* Zn2PdPt3Si4 in C2: DFT (PBEsol) formation enthalpy -0.51 eV atom⁻¹
* BeCd2Se3 in P3m1: PET-OMat-S+D3(BJ) (machine-learned potential) formation enthalpy -0.51 eV atom⁻¹
* Cs2SrZn2S4 in C2/m: SevenNet-l3i5 (machine-learned potential) formation enthalpy -1.26 eV atom⁻¹
* Li2Pb2S3 in C2/m: rVV10 (remark: doubtful: it includes the strain energy of another functional's geometry) formation enthalpy -0.98 eV atom⁻¹
* ScZn2SbO6 in R3: MACE-MPA-0 (machine-learned potential) formation enthalpy -2.11 eV atom⁻¹
* BaAg2PtAu in I4mm: rVV10 formation enthalpy -0.42 eV atom⁻¹
* GaB4P4Sb in I-4: MS0 formation enthalpy -0.26 eV atom⁻¹
* Al2AuCu9 in P-3m1: r2SCAN meta-GGA formation enthalpy -0.12 eV atom⁻¹